DFT results

Task: estimate the HSE result for monoclinic KNpGeO5 [C2/c].
Answer: calculated E_g^dir 3.30 eV

Q: What does HSE give for KPdIrO6 [P312]?
A: The calculated E_g^dir is 0.77 eV.

Task: estimate the HSE result for BaMnSi3O9 [P-6c2].
Answer: calculated E_g^dir 4.12 eV

Q: What does HSE give for Lu5As2O10Cl [C2/m]?
A: The calculated E_g^dir is 4.22 eV and the calculated electronic band gap E_g with SOC included is 4.08 eV.

Task: estimate the HSE result for K3La2PrO6 [C2/m] (remark: 4f levels left out).
Answer: calculated E_g^dir 5.18 eV

Task: estimate the HSE result for rhombohedral strontium nitride [R-3].
Answer: calculated E_g^dir 0.49 eV, calculated electronic band gap E_g with SOC included 0.39 eV and calculated min. direct gap (incl. SOC) 0.47 eV

Q: What does HSE give for monoclinic NaCeAgS3 [P2_1/m]?
A: The calculated E_g^dir is 1.78 eV, the calculated electronic band gap E_g with SOC included is 1.56 eV and the calculated min. direct gap (incl. SOC) is 1.63 eV.

Task: estimate the HSE result for Li2TlHgF8 [I-4m2].
Answer: calculated E_g^dir 1.87 eV and calculated electronic band gap E_g with SOC included 1.86 eV